Calculations on the reaction Ta(NMe2)5 → Ta(NMe2)4* + NMe2* (Ta(NMe2)5 = pentakis(dimethylamido)tantalum) at a full inhibitor layer of acetic acid (bound by AcOH → C2H3O2* + ½ H2; 7.4 per nm²) on bare W(110) (1.48 nm² cell, gas at 10 Pa) with transition-state theory on rev-vdW-DF2//r²SCAN+rVV10 (remark: not checked against measurements; a surface atom is drawn up, over an unknown barrier; from a constrained structure, not a true saddle; the inhibitors move aside, over an unknown barrier; with estimated vibrations) yield a kB T² d ln k/dT for the reaction from the adsorbed state at 250 °C of 7.55 eV, a log10 k_fwd (k_fwd in s⁻¹, adsorbed reactant) at 250 °C of -63.1 and a log10 of the reaction probability per surface collision at 250 °C of -78.6. With transition-state theory on r²SCAN+rVV10, we obtain for the reaction [C2HN3]H* + RuO4 → [C2HN3]ORuO2(OH)* at a full inhibitor layer of 1,2,4-triazole (bound by triazole + NH2* → C2H2N3* + NH3; 3.4 per nm²), less one molecule per cell, on amorphous Si3N4 with 4.3 NH2 and 4.3 NH per nm² (1.16 nm² cell, gas at 10 Pa) (remark: not checked against measurements; its edge-sharing tetrahedra may be unusually reactive; one patch of a glass that a learned potential made; the slab has a lower form; with estimated vibrations) a kB T² d ln k/dT for the reaction from the adsorbed state at 250 °C of 1.06 eV, a log10 of the attempt frequency for reaction from the adsorbed state in s⁻¹ at 250 °C of 11.9, a log10 k_fwd (k_fwd in s⁻¹, adsorbed reactant) at 250 °C of 1.7, a base-10 logarithm of the reverse rate coefficient in s⁻¹ at 250 °C of -7.1 and a log10 of the reaction probability per surface collision at 250 °C of -8.7. With transition-state theory on rev-vdW-DF2//r²SCAN+rVV10, we obtain for the reaction MoCl5 → MoCl4* + Cl* at a full inhibitor layer of hexanethiol (bound by HexSH → C6H13S* + ½ H2; 5.6 per nm²), less one molecule per cell, on pristine TiN(100) (lateral cell area 1.78 nm², under 10 Pa of gas) (remark: not checked against measurements; from a constrained structure, not a true saddle; the adsorbed precursor is ionized, so this holds only at about one per cell; the inhibitors move aside, over an unknown barrier; the top may be a constrained point on the way into the layer; with estimated vibrations) a kB T² d ln k/dT for the reaction from the adsorbed state at 400 °C of 0.69 eV and a log10 k_fwd (k_fwd in s⁻¹, adsorbed reactant) at 400 °C of 7.0. With transition-state theory on rev-vdW-DF2//r²SCAN+rVV10, we obtain for the reaction Ru(chd)(CO)3 → Ru(chd)(CO)2* + CO* (Ru(chd)(CO)3 = tricarbonyl(1,3-cyclohexadiene)ruthenium) at a full inhibitor layer of trimethoxy(propyl)silane (bound by Si(nPr)(OMe)3 → SiC6H15O3* + ½ H2; 1.9 per nm²) on bare Ru(0001) (1.57 nm² cell, gas at 10 Pa) (remark: not checked against measurements; from a constrained structure, not a true saddle; the inhibitors move aside, over an unknown barrier; the rate leaves out the wait in a deeper state, so may be far too fast; the top may be a constrained point on the way into the layer; with estimated vibrations) a kB T² d ln k/dT for the reaction from the adsorbed state at 250 °C of 1.56 eV, a log10 k_fwd (k_fwd in s⁻¹, adsorbed reactant) at 250 °C of -2.9, a base-10 logarithm of the reverse rate coefficient in s⁻¹ at 250 °C of -13.9 and a log10 of the reaction probability per surface collision at 250 °C of -16.5.